Simulation summary

aniline adsorbed on amorphous Al2O3 with 7.2 OH per nm², coverage 0.90 per nm², intact by HSE06-D3//r2SCAN+rVV10 (remark: not checked against measurements; one small patch, and a learned potential made the glass; the surface is metastable, as it has a lower form) -> E$_{ads}$ (negative for stable adsorption) -1.51 eV
clean NiSi(010) slab (Miller indices referred to the Pnma cell with b shortest), surface Ni atom (bonded to 4 Si, and to Cl of the adsorbate; 0.2 Å above the adsorbate-free surface's top heavy atom; one of 2 alike) beside intact adsorbed SOCl2, 0.89 nm⁻² coverage by r2SCAN+rVV10 (remark: the thin slab distorts; the surface is metastable, as it has a lower form; at best metastable, as a reacted form is lower) -> shortest Ni-Si bond distance 2.23 Å, largest bond length d(Ni–Si) 2.35 Å, surface–adsorbate Ni–Cl bond length 2.26 Å
beta-Ga2O3 [C2/m], vacancy of Ga, charge -2, spin 1/2, on the Ga site with 4 O at a mean 1.84 Å, about Cs symmetry, nucleus: O with 2 Ga at 1.98 Å, with the most spin by DFT-HSE06 (remark: the state is in doubt) -> ¹⁷O principal hyperfine coupling constant (smallest in magnitude) 87.8 MHz, intermediate-magnitude principal value of the ¹⁷O hyperfine tensor 90.2 MHz, ¹⁷O principal hyperfine coupling constant (largest in magnitude) -317 MHz, core contribution to the ¹⁷O Fermi contact term 116 MHz
the aqueous cleavage of the Si-N bond of Si(NH2)3-NH2 (a cluster model of silicon nitride) by HF2⁻, 3 further explicit waters, etchant at 1 mol/L, associative path by ωB97M-V/C-PCM//B3LYP-D4 (remark: this method missed its lab check; the change with temperature is unreliable; ωB97M-V's Si-N barriers are far below those from measured etch rates) -> log10 of the reaction rate per bond in 1/s from the Eyring equation at 80 °C with 1 M etchant 3.8
[Hf(C$_{3}$H$_{2}$O$_{4}$)(OH)$_{2}$(H$_{2}$O)$_{4}$](aq) ⇌ [Hf(C$_{3}$H$_{2}$O$_{4}$)(OH)$_{3}$(H$_{2}$O)]⁻(aq) + 2 H$_{2}$O + H⁺(aq), ligand, in any protonation state: malonate by r2SCAN-D4/SMD//B3LYP-D4 with 12 explicit outer waters (remark: the same calculation in ωB97M-V/SMD missed its lab check; the method's mean absolute error on like measurements is 2.6 log units) -> acid ionization constant (pK_a) at 25 °C 2.7
gaseous Rh(C2H4)(CO), name: carbonyl(ethylene)rhodium by ωB97X-D3(BJ) -> Hirshfeld charge on Rh 0.26 e, Hirshfeld partial charge on the coordinated ethylene -0.13 e, Hirshfeld fragment charge of CO -0.12 e, net Hirshfeld spin population at the Rh site 1.00, Hirshfeld spin population on the ethylene ligand 0.00, Hirshfeld spin population on the carbonyl ligand 0.00
monoclinic HfO$_{2}$ [P2$_{1}$/c, no. 14], Rh interstitial, total magnetic moment 1 μB for q = 0 and 0 μB for q = -1 by HISS + one-dimensional multiphonon theory with HSE06 coupling (remark: one charge is never the lowest (negative U); a lower electronic state was found; one vibration describes it poorly; such values missed their lab check badly, and real capture can be far faster) -> direct multiphonon-emission cross section for conduction-band electron capture at 300 K, q = 0 2.9e-16 cm²
YSi [Cmcm, no. 63], Y on the Si site by r2SCAN + dilute-defect thermodynamics (remark: not checked against measurements; uses lower magnetic states in which it wasn't relaxed) -> effective defect formation energy E$_{f}$,eff from the local Arrhenius slope of concentration at 300 °C, stoichiometric compound 4.74 eV, effective defect formation energy E$_{f}$,eff from the local Arrhenius slope of concentration at 300 °C, off-stoichiometric with 0.2 at.% excess Si 7.48 eV, effective defect formation energy E$_{f}$,eff from the local Arrhenius slope of concentration at 300 °C, off-stoichiometric with 0.2 at.% excess Y 0.59 eV
ilmenite-type AgTaO3, stress-free, space group P-1 by r2SCAN+rVV10 (remark: not checked against measurements; the ilmenite-type cell's phonons weren't tested) -> average Ag bond length 2.464 Å, effective number of nearest neighbors around Ag 5.7, average Ta bond length 1.982 Å, effective number of nearest neighbors around Ta 5.7
BCl3 adsorbed on fluorinated rutile SnO2(110), with 4.7 terminal F and 4.7 bridging F per nm², coverage 0.78 per nm², intact by HSE06-D3//r2SCAN+rVV10 (remark: not checked against measurements; depends on the slab's thickness; at best metastable, as a reacted form is lower in r2SCAN+rVV10) -> E$_{ads}$ (negative for stable adsorption) -0.44 eV
free-standing monolayer 1H-MoS$_{2}$ with a 21.8°, Mo-Mo-bonded 5-7 tilt boundary and one adsorbed Ti atom, as-landed position, N$_{sheet}$ = 120 with PBC by r2SCAN+rVV10 (remark: the cell has a second, opposite boundary) -> E$_{HOMO}$ − E$_{vac}$ (atom side) -5.34 eV, E$_{LUMO}$ − E$_{vac}$ (atom side) -5.06 eV
gaseous SI by ωB97M-V//PBE0-D3(BJ) (remark: spin-orbit coupling is treated only roughly) -> ground-state multiplicity 2
NiSi2 [Fm-3m], slip by [100] on (001), between atomic planes 1.39 Å apart, under 3% tensile strain along the plane's normal, counting the work against that constant stress by PBEsol on r2SCAN geometries (remark: not checked against measurements) -> unstable stacking fault energy γ$_{usf}$ with relaxation only normal to the slip plane 1471 mJ/m²
H transfer to the surface, SiH$_{2}$OC(CH$_{3}$)(CHC(CH$_{3}$)(O))* → SiHOC(CH$_{3}$)(CHC(CH$_{3}$)(O))* + H*, on Ru(0001) by rev-vdW-DF2 (remark: not checked against measurements) -> reaction energy with each species adsorbed separately -0.09 eV
SiH$_{4}$ adsorbed on Si-terminated t-MoSi$_{2}$(112) by rev-vdW-DF2 -> ΔE$_{ZPE}$,ads 0.02 eV, adsorbate net charge from Bader charge analysis -0.02 e, ΔΦ (after minus before adsorption) at one adsorbate per 1.24 nm² -0.03 eV, top harmonic vibrational frequency of the adsorbed species 2177 cm^-1
gaseous SnH3F, name: fluorotrihydridotin by binary-encounter-Bethe (BEB) theory on Hartree-Fock orbitals with an ωB97M-V threshold (remark: not checked against measurements) -> total electron impact ionisation cross-section at 100 eV 5.53 Å², total electron impact ionisation cross-section at 200 eV 4.41 Å², total electron impact ionisation cross-section at 500 eV 2.62 Å², total electron impact ionisation cross-section at 1000 eV 1.59 Å²
HfSiO4 [I41/amd], C on Si's site, with the pure elements as reservoirs by r2SCAN with HSE06 band edges (remark: not checked against measurements) -> defect formation enthalpy with the Fermi energy at midgap 6.38 eV, energetically most favorable charge state, Fermi level halfway between VBM and CBM 0.00 e
GaN(10-10), with one OH on each top Ga and one H on each top N, etch step *Ga + *OH + HI(g) → *Ga-I + H2O(g) (HI turning OH into H2O), 0.99 nm² cell by HSE06-D3(BJ)//r2SCAN+rVV10 (remark: not checked against measurements; a higher saddle may lie on the way; no saddle was found) -> E$_{a}$ from the start of the path 0.30 eV, overall activation barrier including desorption (largest uphill energy difference from any state to a later one) 0.30 eV
diamond-cubic Ge [Fd-3m], In on Ge's site next to interstitial H, at the measured lattice, charge 0, Cs symmetry, local vibrational mode: the 2nd highest of 3 by DFT-r2SCAN (remark: the cell may be too small) -> harmonic frequency shift on replacing the defect's hydrogen with deuterium -188.7 cm^-1, harmonic frequency ratio r = ω(H)/ω(D) for deuterium substitution of the defect's hydrogen 1.376
gaseous Zn(NEtMe)2, name: bis(ethylmethylamido)zinc by binary-encounter-Bethe (BEB) theory on Hartree-Fock orbitals with an ωB97M-V threshold (remark: not checked against measurements) -> total electron impact ionisation cross-section at 8 eV 0.207 Å², total electron impact ionisation cross-section at 10 eV 1.07 Å², total electron impact ionisation cross-section at 12 eV 1.88 Å², total electron impact ionisation cross-section at 15 eV 3.78 Å², total electron impact ionisation cross-section at 20 eV 8.55 Å², total electron impact ionisation cross-section at 30 eV 15.8 Å²
amorphous Si3N4 with 4.3 NH2 and 4.3 NH per nm², carrying the product of Ru(chd)(CO)3 → Ru(chd)(CO)2* + CO, reaction Ru(chd)(CO)2* + H2 → Ru(chd)(CO)(H2)* + CO (with the co-reactant's H-H bond parted), 1.16 nm² supercell, gas pressure 10 Pa by transition-state theory on rev-vdW-DF2//r2SCAN+rVV10 (remark: not checked against measurements; a lower path may exist; its edge-sharing tetrahedra may be unusually reactive; one patch of a glass that a learned potential made; the slab has a lower form; with estimated vibrations) -> log10 of the forward rate constant from the adsorbed state (s⁻¹) at 250 °C -5.2
rock salt-type AlN:Zn,V (4.17% Zn, 2.08% V, relative to all cations), cell and ions relaxed to zero stress, single Al$_{45}$Zn$_{2}$VN$_{48}$ SQS cell by DFT-PBEsol (remark: the same calculation in r2SCAN+rVV10 missed its lab check) -> energy above the wurtzite phase 224.9 meV per formula unit
a-InGaZnO$_{4}$ at a low density of 5.53 g/cm³, Ga atom (neighbours O at 1.79, 1.82, 1.85 and 1.94 Å; nearest metal Ga at 3.01 Å; 2.51 Å from the defect) at interstitial H (charge +1; as a hydroxyl; nearest metals Zn at 2.5 Å, Ga at 2.5 Å, Zn at 2.5 Å, Ga at 2.7 Å and Zn at 3.0 Å) by DFT-r2SCAN (remark: such values missed their lab check; a learned potential made the glass; the sign means little, as η is near 1) -> ⁷¹Ga QCC (C_Q) 19.0 MHz, η$_{Q}$ 0.91
an isolated pair of neutral Mg and Tc atoms, lowest electronic state found, head-on collision, by centre-of-mass energy by scalar-relativistic LDA (remark: not checked against measurements) -> distance of closest approach at 1 eV 1.889 Å, distance of closest approach at 3 eV 1.742 Å, distance of closest approach at 10 eV 1.506 Å, distance of closest approach at 30 eV 1.253 Å, distance of closest approach at 100 eV 0.979 Å, distance of closest approach at 300 eV 0.725 Å